low-density amorphous InGaZnO₄ (5.53 g/cm³), Ga atom (bonded to 4 O at 1.81 to 1.90 Å), defect-free quenched configuration #4 by HSE06 on r2SCAN geometries (remark: such values missed their lab check; a learned potential made the glass) -> ⁷¹Ga C_Q 15.7 MHz